Calculations on an H atom (neighbours Zn at 1.73 Å (which has 4 O), Zn at 1.79 Å (4 O); nearest O at 2.27 and 2.48 Å) with the most spin in its sphere at interstitial H (charge 0; as H on metal; nearest metals Zn at 1.7 Å, Zn at 1.8 Å, Zn at 2.4 Å, Zn at 2.7 Å and Zn at 3.4 Å) in a-GaZnO (Ga:Zn = 1:5) with r2SCAN meta-GGA (remark: a learned potential made the glass; the structure isn't a minimum in HSE06; this form is never the stable one in HSE06) yield a Ns↑ − Ns↓ in the atom's PAW sphere of 0.158 electrons.